Calculated properties

* O48SnSr7W16 (Cm, #8): r²SCAN+U magnetic moment 0.2 μB/atom
* LiLa2RuO6 (P21/c): r²SCAN magnetic moment 0.0 μB/atom